Computed values

r²SCAN on r²SCAN+rVV10 geometries predicts that a surface O atom (bonded to Si, and to Mn of the adsorbate; 0.2 Å below the adsorbate-free surface's top heavy atom) beside the adsorbed product of the step O-H* + Mn(MeCp)(CO)3 → O-Mn(CO)3* + MeCpH on hydroxylated α-cristobalite SiO₂(101) (single silanols, 4.9 OH/nm²) (adsorption density 0.61 nm⁻²) (remark: the product may have lower forms) has a ground-state Bader charge of O of -1.42 e and a Bader atomic charge q(O) in the core-hole final state, hole charge counted of -0.83 e.